Calculated properties

PBEsol predicts that intermetallic AgCu in P4/mmm, no. 123 has an electronic DOS in a window of about ±0.2 eV centered on the Fermi energy of 0.288 states/eV per atom, a ⟨vF⟩ of 9.957 10⁵ m/s, a G_Hill of 45.71 GPa, an aggregate Young's modulus Y (VRH) of 123.9 GPa, a stiffness matrix element C11 of 222.5 GPa and a stiffness matrix element C12 of 82.60 GPa.
GFN1-xTB (tight binding) gives a two-dimensional (2D) nanosheet of MoSSe (remark: without LO-TO splitting) a highest Γ-point phonon frequency of 377 1/cm.
r2SCAN gives LaYLu2O6 in Pm (-1% uniaxial strain along [100]) an average lateral strain of 0.251 %.
PET-OMat-S (machine-learned potential) predicts that intermetallic RhAl₂ in Fm3̄m, no. 225 (in the unit cell of PtAl₂) (remark: without LO-TO splitting) has a highest Γ-point phonon frequency of 270 1/cm.
PBE gives Cs2ZnBr4 in Pnma (+0.5% uniaxial strain along [010]) a conduction-band effective mass of 0.39 mₑ.
PBEsol gives In₂BSb₃ in P3̄m1, no. 164 a volume of 23.3 Å3/atom.
HSE06 gives ordered SnS₀.₂₅Se₀.₇₅ in Cc, no. 9 (remark: doubtful: it includes the strain energy of another functional's geometry) a ΔE vs. Pm order of 2.841 meV atom⁻¹.
PBE predicts that SnZnGe₂N₄ in Cm, no. 8 (remark: doubtful: the gap is so narrow that the bands may be inverted) has a conduction-band effective mass of 0.45 mₑ.
PBE+D3(BJ) gives ordered W₀.₅Mo₀.₅S₁.₅Te₀.₅ in P3m1, no. 156 a lattice constant a of 3.232 angstrom, a lattice parameter c of 12.45 angstrom, a density ρ of 7.423 g/cm3 and an average nearest-neighbor distance ⟨dNN⟩ of 2.462 angstrom.
PET-OMat-S (machine-learned potential) gives indium chloride (In₅Cl₉) in R3̄c, no. 167 (under an applied pressure of 6 GPa) a volume of 23.6 Å3/atom.
PBE+D3(BJ) gives ordered PtS₀.₅Se₁.₅ in P3m1, no. 156 (+1.2% axial strain in the [112̄0] direction) an average lateral strain of -0.464 %.
PBEsol predicts that a two-dimensional (2D) nanosheet of tungsten telluride (WTe₂) (in-plane strain: +0.5%, biaxial) has a lowest ω_opt(Γ) (< 0 if imaginary) of 122.0 1/cm.